Formula & Symmetry & Method & E$_f$ [eV per atom] \\
\hline
α-gadolinium(III) sulfide & - & r2SCAN & -2.4 \\
monoclinic Cu$_2$SiS$_3$ & - & r2SCAN & -0.5 \\
ZrTe & R-3m & r2SCAN & -1.0 \\
Cu2 In2 Sn1 & I4/mmm & r2SCAN & 0.2 \\